Relaxed structures from a DFT study of these cases:
- an O vacancy with 2 N in place of 2 O beside it near the interface of orthorhombic Hf0.5Zr0.5O2(100) on amorphous SiO2
- an O vacancy near the interface of orthorhombic Hf0.5Zr0.5O2(100) on amorphous SiO2

They can include metastable forms and reference structures, such as a clean host or a free molecule. Learned potentials proposed many of the starting structures, and made any amorphous part.

A periodic cell (Hf25N2O171Si37Zr25, charge +6), relaxed in HSE06:
260
Lattice="11.3069 0 0 0.0483 11.343 0 0 0 25.8547" pbc="T T T"
O 2.835 5.962 0.085
O 4.962 7.614 0.131
O 11.2 10.214 0.124
O 6.743 0.998 0.168
O 0.311 6.71 0.237
O 7.266 8.808 0.19
O 9.308 1.787 0.279
O 4.892 4.037 0.404
O 2.462 10.873 0.354
Hf 1.07 4.892 0.81
Hf 3.537 9.182 0.85
Zr 2.452 1.77 0.88
Zr 9.123 4.029 0.857
Zr 4.637 5.802 1.132
Zr 11.263 8.489 1.15
Zr 6.813 10.622 1.224
Hf 5.949 2.701 1.325
Hf 8.203 7.318 1.271
Hf 10.461 0.526 1.449
O 4.269 1.548 1.805
O 10.924 3.67 1.814
O 6.561 6.137 1.811
O 1.845 8.445 1.83
O 8.771 10.681 1.784
O 2.054 3.345 2.42
O 7.708 3.276 2.406
O 5.309 10.098 2.4
O 0.927 1.008 2.509
O 8.878 5.535 2.513
O 4.176 7.905 2.548
O 9.845 7.855 2.483
O 3.296 5.55 2.604
O 6.552 0.946 2.778
O 10.966 10.158 2.817
O 0.729 6.13 2.86
O 7.451 8.658 2.882
O 5.336 3.914 3.038
O 9.818 1.609 3.122
O 3.015 10.731 3.18
Zr 0.289 2.791 3.53
Zr 7.045 5.074 3.548
Zr 2.445 7.283 3.455
Zr 4.601 0.478 3.567
Zr 9.146 9.59 3.642
Hf 3.456 4.034 3.926
Hf 10.301 6.22 3.865
Hf 5.61 8.585 3.865
Hf 7.987 1.81 3.981
Hf 1.241 10.807 4.018
O 5.845 6.54 4.422
O 3.555 1.963 4.544
O 10.34 4.179 4.487
O 1.298 8.685 4.471
O 8.377 11.147 4.705
O 9.677 8.031 4.98
O 0.518 1.254 5.096
O 7.352 3.555 5.052
O 2.781 5.797 5.068
O 8.477 5.835 5.135
O 5.17 10.345 5.062
O 1.696 3.511 5.178
O 3.985 8.1 5.202
O 6.291 1.27 5.359
O 7.143 8.892 5.559
O 10.958 10.262 5.635
O 4.713 4.254 5.69
O 0.158 6.354 5.656
O 2.507 11.093 5.782
O 9.2 2.055 5.857
Zr 4.631 6.328 6.144
Zr 2.361 1.76 6.21
Zr 9.153 4.13 6.192
Zr 0.197 8.353 6.167
Zr 6.959 10.886 6.245
Hf 10.36 0.608 6.512
Hf 8.211 7.445 6.463
Hf 3.726 9.689 6.538
Hf 5.922 2.904 6.58
Hf 1.452 5.058 6.553
O 6.478 6.236 7.019
O 1.971 8.613 7.11
O 4.191 1.758 7.209
O 10.97 3.932 7.21
O 8.838 10.855 7.419
O 7.702 3.503 7.714
O 3.19 5.65 7.654
O 9.948 8.183 7.664
O 5.479 10.257 7.692
O 0.641 0.943 7.826
O 2.061 3.326 7.837
O 8.883 5.777 7.765
O 4.32 7.985 7.768
O 6.581 1.189 7.97
O 0.789 6.351 8.237
O 7.439 8.441 8.216
O 5.353 3.972 8.394
O 3.144 10.84 8.406
Zr 6.986 5.349 8.812
Zr 2.562 7.463 8.767
Zr 4.771 0.688 8.882
Zr 0.25 2.992 8.907
O 9.777 1.833 9.027
Hf 10.272 6.444 9.102
Zr 8.851 9.624 9.057
Hf 3.535 4.112 9.217
Hf 5.615 8.702 9.219
Hf 7.75 2.151 9.329
Hf 1.429 10.938 9.38
O 1.29 8.911 9.569
O 5.687 6.644 9.651
O 10.436 4.443 9.893
O 3.59 2.017 9.982
O 8.234 0.101 10.179
O 2.764 5.868 10.179
O 9.682 8.132 10.202
O 10.73 10.441 10.194
O 1.716 3.606 10.384
O 7.259 3.892 10.371
O 8.453 6.048 10.36
O 3.881 8.222 10.401
O 5.2 10.503 10.35
O 0.627 1.42 10.479
O 6.135 1.541 10.562
O 7.321 9.173 10.6
Hf 10.001 0.915 10.908
O 0.15 6.635 11.009
O 4.627 4.404 11.073
O 2.324 11.049 11.179
Zr 0.228 8.632 11.295
O 8.828 2.413 11.436
Zr 4.393 6.52 11.424
Zr 2.413 1.794 11.585
Zr 9.038 4.444 11.566
Hf 1.325 5.128 11.607
Zr 6.635 11.038 11.586
Hf 8.263 7.665 11.726
Hf 6.016 3.177 12.063
O 6.362 6.673 12.065
O 1.792 8.637 12.339
O 10.892 4.099 12.463
Hf 3.374 9.811 12.629
O 9.887 8.681 12.718
O 8.902 0.034 12.838
O 2.667 6.119 12.771
O 10.984 0.223 12.931
O 3.586 0.832 12.985
O 6.28 1.318 13.028
O 8.843 6.099 13.013
N 1.964 3.35 13.1
O 4.559 7.957 13.127
O 7.423 4.169 13.186
O 7.242 8.687 13.19
O 5.344 10.49 13.2
N 10.013 11.028 13.356
O 4.637 3.259 13.477
Si 6.108 7.587 13.454
Si 4.999 0.656 13.84
Si 0.451 3.759 13.823
Si 7.819 5.462 14.176
Si 10.068 9.291 14.206
Si 3.264 3.502 14.278
O 0.747 5.32 14.301
Si 2.232 6.057 14.396
O 2.742 9.917 14.45
O 11.084 2.59 14.638
O 6.577 6.473 14.55
O 0.239 9.056 14.632
O 3.262 4.978 14.972
O 2.187 7.431 15.183
O 8.895 9.371 15.235
Si 1.745 8.987 15.306
O 4.939 0.854 15.423
O 2.956 2.424 15.434
O 8.63 5.148 15.507
O 0.242 0.267 15.94
Si 11.03 1.794 16.075
O 9.464 1.706 16.425
Si 4.164 1.946 16.416
O 5.082 3.267 16.615
O 9.603 7.345 16.584
Si 9.39 5.762 16.844
Si 9.065 8.853 16.812
O 1.532 9.504 16.808
O 10.76 4.942 17.023
O 0.578 2.654 17.123
Si 0.357 10.561 17.213
O 7.513 3.067 17.405
O 10.247 9.777 17.385
O 7.641 8.981 17.531
Si 8.732 2.122 17.82
O 3.681 1.416 17.857
Si 6.068 3.586 17.871
Si 11.126 3.736 18.073
O 8.637 5.567 18.221
O 6.124 5.145 18.301
O 0.552 0.103 18.526
O 8.252 0.791 18.567
O 9.819 2.981 18.664
Si 6.975 8.826 19.035
O 5.582 2.659 19.093
O 0.756 4.225 19.249
Si 7.362 5.775 19.177
O 5.361 8.91 19.192
Si 4.244 1.797 19.363
O 7.341 7.339 19.516
O 1.203 6.808 19.594
O 0.556 9.326 19.86
O 7.626 9.983 19.94
Si 8.402 0.022 19.983
Si 0.213 10.881 20.01
O 4.633 0.452 20.134
Si 1.167 5.353 20.302
O 9.973 11.042 20.305
O 3.285 2.63 20.377
O 2.993 8.6 20.398
O 7.526 4.947 20.542
Si 1.449 8.152 20.462
Si 4.58 8.67 20.608
O 2.635 5.08 20.888
O 7.905 1.014 21.129
O 0.969 0.305 21.153
O 5.084 4.324 21.224
O 5.12 7.325 21.33
Si 3.564 3.883 21.394
O 0.16 5.41 21.576
Si 4.641 0.053 21.708
O 4.951 9.818 21.687
Si 6.573 4.534 21.778
O 0.894 7.895 21.971
O 3.24 0.354 22.41
Si 7.19 1.579 22.422
O 7.116 3.179 22.436
O 5.744 0.882 22.546
Si 1.665 0.546 22.564
Si 0.37 6.548 22.706
O 6.487 5.713 22.888
Si 5.45 6.947 22.855
O 3.33 3.625 22.991
O 1.366 2.018 23.174
O 4.084 6.608 23.646
O 10.334 6.66 23.598
O 6.164 8.183 23.663
O 1.191 10.83 23.7
O 8.081 1.248 23.76
O 1.55 6.187 23.757
Si 2.502 2.771 24.067
Si 2.773 6.867 24.55
O 3.333 1.701 24.959
O 2.627 8.398 25.082
Si 5.902 8.646 25.15
Si 7.944 1.797 25.236
Si 10.164 6.369 25.175
Si 1.123 11.04 25.268
O 1.862 3.5 25.444
O 10.665 4.715 25.46
O 7.459 3.304 25.621
O 5.215 10.052 25.597
O 0.596 1.158 25.834
O 8.63 5.817 25.765
O 9.671 7.916 25.788

A periodic cell (Hf25N2O171Si37Zr25, charge +6), relaxed in HSE06:
260
Lattice="11.3069 0 0 0.0483 11.343 0 0 0 25.8547" pbc="T T T"
O 2.832 5.953 0.079
O 4.963 7.606 0.121
O 11.201 10.201 0.128
O 6.743 0.986 0.168
O 0.312 6.7 0.232
O 7.268 8.798 0.175
O 9.308 1.771 0.269
O 2.462 10.864 0.347
O 4.892 4.025 0.404
Zr 9.127 4.015 0.85
Hf 1.07 4.883 0.808
Hf 3.538 9.175 0.844
Zr 2.452 1.758 0.875
Zr 4.637 5.795 1.122
Zr 11.264 8.475 1.151
Zr 6.814 10.607 1.217
Hf 5.952 2.689 1.323
Hf 8.203 7.305 1.259
Hf 10.461 0.514 1.449
O 4.27 1.536 1.799
O 10.929 3.659 1.81
O 6.564 6.12 1.803
O 1.848 8.437 1.827
O 8.771 10.671 1.78
O 2.06 3.332 2.421
O 7.713 3.263 2.402
O 5.305 10.087 2.39
O 0.93 0.994 2.506
O 8.884 5.521 2.505
O 9.841 7.841 2.477
O 4.18 7.89 2.534
O 3.304 5.537 2.6
O 6.554 0.933 2.779
O 10.959 10.148 2.826
O 0.736 6.122 2.85
O 7.445 8.649 2.857
O 5.345 3.896 3.04
O 9.822 1.603 3.117
O 3.015 10.719 3.175
Zr 2.453 7.273 3.45
Zr 0.296 2.779 3.527
Zr 7.054 5.059 3.541
Zr 4.599 0.466 3.559
Zr 9.132 9.572 3.634
Hf 3.467 4.019 3.923
Hf 10.309 6.209 3.86
Hf 5.611 8.574 3.852
Hf 7.992 1.799 3.978
Hf 1.242 10.797 4.019
O 5.856 6.531 4.413
O 3.568 1.951 4.543
O 10.353 4.171 4.485
O 1.304 8.678 4.465
O 8.39 11.139 4.699
O 9.695 8.024 4.972
O 0.527 1.247 5.093
O 7.362 3.545 5.051
O 2.794 5.785 5.061
O 8.489 5.821 5.122
O 5.181 10.334 5.054
O 1.709 3.498 5.18
O 3.987 8.091 5.181
O 6.307 1.259 5.367
O 7.168 8.883 5.523
O 0.173 6.345 5.649
O 4.723 4.238 5.692
O 10.981 10.261 5.667
O 9.216 2.049 5.848
O 2.521 11.086 5.776
Zr 4.644 6.318 6.133
Zr 2.376 1.751 6.215
Zr 9.161 4.118 6.187
Zr 0.211 8.346 6.163
Zr 6.971 10.872 6.234
Hf 8.225 7.432 6.448
Hf 10.38 0.616 6.521
Hf 1.467 5.05 6.545
Hf 3.741 9.682 6.527
Hf 5.934 2.892 6.584
O 6.496 6.204 7.004
O 1.986 8.609 7.105
O 4.21 1.746 7.219
O 10.981 3.926 7.208
O 8.834 10.872 7.421
O 3.205 5.637 7.647
O 7.715 3.481 7.722
O 4.341 7.96 7.728
O 9.962 8.171 7.654
O 5.501 10.242 7.691
O 0.682 0.969 7.807
O 2.078 3.327 7.837
O 8.906 5.763 7.76
O 6.606 1.165 7.982
O 0.803 6.341 8.232
O 7.455 8.422 8.164
O 5.372 3.953 8.405
O 3.177 10.826 8.391
Zr 7.008 5.329 8.798
Zr 2.58 7.455 8.754
Zr 4.801 0.676 8.896
Zr 0.265 2.992 8.896
O 9.782 1.823 9.008
Zr 8.864 9.628 9.029
Hf 10.292 6.451 9.095
Hf 3.551 4.104 9.213
Hf 5.632 8.668 9.185
Hf 7.759 2.127 9.351
Hf 1.458 10.941 9.352
O 5.7 6.607 9.631
O 1.33 8.911 9.574
O 10.478 4.455 9.922
O 3.6 2.011 9.979
O 10.751 10.465 10.01
O 2.782 5.852 10.17
O 9.699 8.147 10.184
O 8.273 0.048 10.344
O 3.892 8.179 10.338
O 1.728 3.607 10.377
O 7.296 3.874 10.378
O 8.475 6.047 10.355
O 5.188 10.461 10.372
O 0.651 1.425 10.454
O 7.321 9.14 10.499
O 6.144 1.518 10.556
Hf 10.049 0.898 10.892
O 0.167 6.684 11.004
O 4.653 4.401 11.104
O 2.304 11.057 11.181
Zr 0.236 8.695 11.284
Zr 4.393 6.529 11.413
O 8.888 2.401 11.46
Zr 2.411 1.812 11.573
Zr 9.06 4.447 11.578
Hf 1.315 5.145 11.577
Zr 6.593 10.895 11.649
Hf 8.293 7.688 11.67
Hf 6.042 3.155 12.048
O 6.372 6.791 12.033
O 1.778 8.664 12.351
O 10.903 4.163 12.51
O 2.639 6.155 12.748
O 9.843 8.784 12.663
Hf 3.314 9.88 12.702
O 10.757 0.089 12.77
O 3.54 0.843 13
O 6.3 1.286 13.013
O 8.86 6.164 12.996
O 7.171 8.917 13.003
N 1.982 3.383 13.081
O 4.536 8.03 13.092
O 7.39 4.262 13.171
O 5.271 10.528 13.269
Si 6.107 7.749 13.383
O 4.656 3.149 13.484
N 9.941 11.117 13.67
Si 4.977 0.735 13.844
Si 0.485 3.781 13.847
O 8.992 0.495 13.92
Si 7.812 5.565 14.153
Si 10.038 9.291 14.193
Si 3.288 3.515 14.255
O 0.801 5.305 14.396
Si 2.268 6.069 14.389
O 6.647 6.684 14.496
O 2.653 9.954 14.504
O 11.13 2.59 14.642
O 0.192 8.967 14.633
O 3.37 5.015 14.886
O 2.223 7.436 15.191
O 8.834 9.188 15.193
Si 1.69 8.962 15.33
O 4.914 0.908 15.43
O 2.936 2.49 15.447
O 8.578 5.222 15.503
O 0.235 0.267 15.931
Si 11.047 1.804 16.081
O 9.48 1.74 16.433
Si 4.139 1.99 16.428
O 5.071 3.298 16.638
O 9.643 7.325 16.697
Si 9.029 8.811 16.803
O 1.449 9.467 16.831
Si 9.37 5.745 16.867
O 10.719 4.884 17.006
O 0.594 2.638 17.148
Si 0.3 10.559 17.207
O 10.162 9.823 17.325
O 7.51 3.065 17.421
O 7.6 8.945 17.513
Si 8.734 2.122 17.83
O 3.652 1.443 17.86
Si 6.065 3.585 17.893
Si 11.118 3.716 18.084
O 8.622 5.522 18.242
O 6.113 5.14 18.335
O 0.489 0.099 18.523
O 8.253 0.781 18.558
O 9.822 2.959 18.695
Si 6.952 8.807 19.024
O 5.578 2.644 19.104
O 0.753 4.231 19.244
Si 7.358 5.765 19.202
O 5.339 8.878 19.183
Si 4.228 1.797 19.367
O 7.346 7.332 19.525
O 1.197 6.807 19.591
O 0.541 9.322 19.849
O 7.593 9.979 19.916
Si 8.378 0.01 19.976
Si 0.179 10.872 20.013
O 4.605 0.441 20.125
Si 1.164 5.353 20.3
O 9.94 11.011 20.324
O 3.276 2.629 20.387
O 2.978 8.599 20.407
Si 1.434 8.152 20.459
O 7.526 4.943 20.57
Si 4.566 8.654 20.605
O 2.631 5.081 20.888
O 7.876 1.006 21.117
O 0.941 0.301 21.15
O 5.078 4.318 21.231
O 5.109 7.31 21.328
Si 3.557 3.884 21.399
O 0.155 5.407 21.573
Si 4.624 0.039 21.698
O 4.95 9.806 21.675
Si 6.564 4.524 21.795
O 0.873 7.896 21.966
O 3.22 0.327 22.399
Si 7.171 1.565 22.419
O 7.102 3.165 22.449
O 5.721 0.875 22.539
Si 1.648 0.534 22.558
Si 0.36 6.546 22.702
O 6.474 5.703 22.904
Si 5.441 6.939 22.854
O 3.319 3.625 22.994
O 1.361 2.009 23.17
O 4.074 6.603 23.643
O 10.325 6.649 23.593
O 6.157 8.18 23.652
O 1.174 10.821 23.697
O 8.066 1.226 23.754
O 1.542 6.187 23.75
Si 2.495 2.76 24.065
Si 2.765 6.861 24.547
O 3.328 1.689 24.952
O 2.622 8.392 25.079
Si 5.902 8.639 25.14
Si 7.943 1.782 25.23
Si 10.164 6.357 25.171
Si 1.12 11.029 25.266
O 1.86 3.487 25.444
O 10.668 4.704 25.456
O 7.46 3.29 25.616
O 5.215 10.044 25.59
O 0.593 1.146 25.833
O 8.631 5.802 25.757
O 9.672 7.904 25.784

A periodic cell (Hf25N2O171Si37Zr25, charge +5, net moment 1 μB), relaxed in HSE06:
260
Lattice="11.3069 0 0 0.0483 11.343 0 0 0 25.8547" pbc="T T T"
O 2.839 5.945 0.082
O 6.725 0.992 0.176
O 0.318 6.707 0.242
O 4.963 7.598 0.155
O 7.261 8.809 0.185
O 11.2 10.187 0.159
O 9.296 1.778 0.295
O 4.883 4.034 0.394
O 2.454 10.86 0.375
Hf 1.07 4.886 0.828
Zr 2.424 1.756 0.908
Zr 9.114 4.027 0.873
Hf 3.533 9.172 0.873
Zr 4.62 5.78 1.167
Zr 11.248 8.463 1.191
Zr 6.78 10.614 1.238
Hf 5.927 2.696 1.329
Hf 8.181 7.309 1.265
Hf 10.438 0.509 1.475
O 4.243 1.552 1.816
O 10.913 3.678 1.828
O 6.553 6.127 1.809
O 1.837 8.448 1.839
O 8.744 10.675 1.78
O 2.027 3.332 2.429
O 7.677 3.273 2.411
O 5.254 10.09 2.395
O 0.896 1.001 2.534
O 8.861 5.528 2.518
O 9.798 7.85 2.494
O 3.223 5.541 2.594
O 4.15 7.885 2.573
O 6.517 0.943 2.781
O 0.691 6.171 2.861
O 7.4 8.662 2.86
O 10.922 10.16 2.873
O 5.3 3.954 3.014
O 9.791 1.618 3.123
O 2.969 10.745 3.211
Zr 2.414 7.285 3.48
Zr 4.559 0.477 3.59
Zr 0.262 2.784 3.555
Zr 7.029 5.074 3.557
Zr 9.081 9.58 3.647
Hf 3.429 4.035 3.938
Hf 10.274 6.232 3.887
Hf 5.581 8.583 3.883
Hf 7.96 1.804 3.989
Hf 1.201 10.819 4.079
O 5.825 6.537 4.423
O 3.535 1.975 4.545
O 10.319 4.187 4.489
O 1.271 8.698 4.49
O 8.318 11.14 4.666
O 9.666 8.057 4.992
O 0.483 1.27 5.136
O 7.333 3.556 5.053
O 2.762 5.8 5.066
O 8.458 5.842 5.136
O 5.146 10.341 5.063
O 1.678 3.519 5.185
O 3.976 8.095 5.24
O 6.264 1.276 5.364
O 7.128 8.885 5.541
O 4.696 4.256 5.687
O 0.138 6.363 5.66
O 10.99 10.304 5.782
O 2.514 11.105 5.803
O 9.178 2.044 5.856
Zr 2.337 1.769 6.247
Zr 9.137 4.126 6.201
Zr 4.614 6.319 6.165
Zr 0.182 8.374 6.202
Zr 6.94 10.89 6.245
Hf 8.191 7.446 6.471
Hf 5.901 2.902 6.596
Hf 1.428 5.067 6.56
Hf 3.72 9.697 6.573
Hf 10.344 0.667 6.651
O 6.456 6.237 7.027
O 1.963 8.617 7.13
O 4.175 1.769 7.224
O 10.961 3.926 7.195
O 8.784 10.821 7.369
O 3.171 5.659 7.65
O 7.685 3.514 7.717
O 9.919 8.162 7.662
O 5.495 10.252 7.692
O 0.762 0.982 7.82
O 2.034 3.355 7.845
O 8.862 5.771 7.755
O 4.297 8 7.835
O 6.566 1.214 7.976
O 0.779 6.379 8.232
O 7.414 8.414 8.225
O 5.333 3.995 8.389
O 3.18 10.814 8.424
O 9.799 1.749 8.807
Zr 6.973 5.346 8.824
Zr 2.543 7.463 8.793
Zr 4.79 0.691 8.919
Zr 0.229 2.969 8.913
Zr 8.834 9.624 9.039
Hf 10.252 6.447 9.093
Hf 3.516 4.096 9.215
Hf 7.797 2.151 9.323
Hf 5.626 8.716 9.256
Hf 1.467 10.959 9.394
O 1.353 8.922 9.622
O 5.668 6.64 9.676
O 10.399 4.442 9.834
O 3.553 2.009 9.953
O 10.731 10.427 9.956
O 8.21 0.099 10.072
O 2.779 5.872 10.182
O 9.679 8.137 10.196
O 8.448 6.058 10.348
O 5.256 10.513 10.336
O 1.688 3.614 10.398
O 7.244 3.89 10.392
O 0.611 1.379 10.466
O 6.163 1.547 10.602
O 3.917 8.249 10.554
O 7.333 9.164 10.621
Hf 10.001 0.775 10.931
O 0.132 6.633 10.985
O 4.603 4.352 11.061
O 8.949 2.412 11.23
O 2.39 11.034 11.212
Zr 0.188 8.643 11.293
Zr 9.047 4.436 11.522
Zr 4.437 6.444 11.453
Zr 2.387 1.824 11.601
Hf 1.334 5.158 11.619
Zr 6.708 11.082 11.621
Hf 8.273 7.665 11.744
Hf 5.996 3.179 12.127
O 6.396 6.593 12.092
O 1.754 8.5 12.322
O 10.904 4.072 12.412
Hf 3.407 9.585 12.436
O 8.835 11.285 12.585
O 9.874 8.666 12.703
O 10.92 0.157 12.761
O 2.719 6.095 12.777
O 3.699 1.209 12.944
O 8.879 6.073 12.996
O 6.3 1.337 13.098
N 1.987 3.407 13.109
O 5.234 10.536 13.093
O 7.518 4.101 13.182
O 4.588 7.85 13.184
O 7.217 8.642 13.218
N 9.885 11.09 13.372
Si 6.14 7.495 13.491
O 4.733 3.571 13.584
Si 4.969 0.664 13.82
Si 0.453 3.795 13.79
Si 10.032 9.431 14.137
O 0.701 5.399 14.181
Si 7.897 5.405 14.168
Si 3.288 3.588 14.298
O 2.766 9.931 14.257
Si 2.193 6.11 14.378
O 6.641 6.388 14.575
O 0.219 9.21 14.558
O 11.084 2.672 14.658
O 3.135 5.026 15.069
O 2.124 7.508 15.106
Si 1.74 9.087 15.169
O 8.896 9.353 15.22
O 4.901 0.815 15.413
O 2.99 2.463 15.416
O 8.728 5.118 15.496
O 0.274 0.328 15.921
Si 11.043 1.838 16.064
O 9.483 1.735 16.44
Si 4.17 1.941 16.4
O 5.116 3.24 16.616
O 9.645 7.345 16.597
O 1.601 9.587 16.693
Si 9.436 5.765 16.845
Si 9.115 8.861 16.781
O 0.599 2.667 17.135
O 10.814 4.97 17.073
Si 0.407 10.593 17.159
O 10.306 9.79 17.338
O 7.533 3.072 17.44
O 7.702 8.987 17.537
O 3.675 1.427 17.848
Si 8.76 2.134 17.839
Si 6.077 3.573 17.882
Si 11.16 3.741 18.096
O 8.637 5.556 18.196
O 6.122 5.135 18.309
O 0.615 0.085 18.509
O 8.277 0.801 18.584
O 9.846 2.993 18.686
Si 7.02 8.823 19.027
O 5.581 2.648 19.103
Si 7.374 5.767 19.163
O 5.403 8.909 19.19
O 0.794 4.201 19.284
Si 4.234 1.793 19.357
O 7.366 7.33 19.51
O 1.247 6.79 19.605
O 0.588 9.302 19.842
O 7.666 9.974 19.946
Si 8.442 0.013 19.986
Si 0.259 10.862 19.985
O 4.603 0.44 20.126
Si 1.195 5.342 20.324
O 10.019 11.037 20.278
O 3.288 2.625 20.386
O 3.026 8.597 20.401
O 7.535 4.942 20.532
Si 1.484 8.142 20.462
Si 4.617 8.668 20.603
O 2.656 5.073 20.93
O 1.004 0.263 21.156
O 7.956 0.984 21.155
O 5.1 4.296 21.249
O 5.145 7.321 21.332
Si 3.578 3.863 21.419
O 0.171 5.415 21.584
Si 4.647 0.049 21.702
O 4.989 9.818 21.68
Si 6.595 4.525 21.776
O 0.915 7.895 21.97
O 3.255 0.321 22.436
Si 7.213 1.573 22.422
O 7.162 3.175 22.424
O 5.751 0.903 22.514
Si 1.677 0.514 22.579
Si 0.383 6.554 22.714
O 6.507 5.707 22.884
Si 5.461 6.934 22.859
O 3.337 3.595 23.012
O 1.373 1.991 23.179
O 4.095 6.59 23.644
O 10.347 6.664 23.606
O 6.161 8.171 23.676
O 1.188 10.811 23.722
O 8.071 1.236 23.778
O 1.562 6.187 23.758
Si 2.496 2.749 24.087
Si 2.788 6.857 24.556
O 3.319 1.683 24.987
O 2.648 8.388 25.085
Si 10.167 6.364 25.184
Si 5.891 8.632 25.162
Si 7.933 1.788 25.254
Si 1.113 11.018 25.294
O 1.844 3.485 25.454
O 10.662 4.713 25.473
O 7.45 3.297 25.628
O 5.202 10.039 25.6
O 8.625 5.809 25.762
O 9.67 7.904 25.8
O 0.576 1.135 25.851
